Crystal	Symmetry	Theory	Result
BaCa$_6$O$_{17}$P$_4$	R-3m	r2SCAN	compression modulus 99 GPa
AuCa$_3$Ga$_2$	Cmmm	r2SCAN	electron occupation of the 5d subshell per gold atom 9.8; DOS-weighted average of E − E$_F$ over occupied Au 5d states -4.62 eV; electron occupation of the 4s subshell per gallium atom 1.6; DOS-weighted average of E − E$_F$ over occupied Ga 4s states -5.80 eV; electron occupation of the 4p subshell per gallium atom 2.8; DOS-weighted average of E − E$_F$ over occupied Ga 4p states -1.51 eV